Simulation summary

The (10-10) surface of Mo2Ni3P (P63/mmc) (4.1 Å film) was studied in LDA, where its electron work function equals 4.80 eV. Within rSCAN, AsMnO3 (R3m) is found to have a magnetization M of 0.80 Bohr magnetons per atom. An In-on-Ge substitution (site 2 of 2) in Ge5N8Si (I-4) (substituted fraction x = 1/10) was studied in HSE06, where its calculated max. energy gap near E_F equals 1.960 eV, its calculated highest occupied to lowest unoccupied eigenvalue gap equals 1.134 eV, its total spin moment m_s of the cell equals 1 Bohr magnetons and its maximum local spin moment equals 0.489 Bohr magnetons. Within PBEsol, BaCdSnH2 (P3m1) is found to have a lattice parameter a of 4.846 Å and a c of 4.861 Å. The (110) surface of Ti2CN (P4/mmm) (4.2 Å film) was studied in PBE (remark: doubtful: it includes the strain energy of another functional's geometry), where its surface energy γ equals 1.50 J/m2. The (110) face of PbS2Sn (P4/mmm) (8.8-Å-thick slab) was studied in HSE06, where its calculated smallest valence-to-conduction band gap at the same k-point equals 0.608 eV. Within r2SCAN, skutterudite-type NiSb3 is found to have an average DOS within approximately ±0.4 eV of the Fermi level of 0.504 states/eV per atom. Within MEAM (force field), the (111) face of awaruite (FeNi3) (8.1-Å-thick slab) is found to have a surface energy γ of 1.92 J/m2. Within LDA, the (10-10) face of MnSe2Zn (P-3m1) (13.0-Å-thick slab) is found to have a magnetization M of 1.21 Bohr magnetons per atom. Within r2SCAN, an As-on-S substitution (site 1 of 3) in Mo2S3Se (P3m1) (substituted fraction x = 1/12) (remark: doubtful: it includes the strain energy of another functional's geometry) is found to have a substitutional energy of 1.90 eV. Within vdW-DF-cx, Al4CuIr (I422) is found to have an average DOS within approximately ±0.2 eV of the Fermi level of 0.383 states/eV per atom. Within r2SCAN, a P-on-B substitution in dinickel boride (I4/mcm) (substituted fraction x = 1/8) is found to have a lattice parameter a of 4.977 Å, a c of 4.265 Å, a ⟨d⟩ from the doped site to its 10 NNs of 2.212 Å and a volumetric strain based on volume per atom of 3.239 %.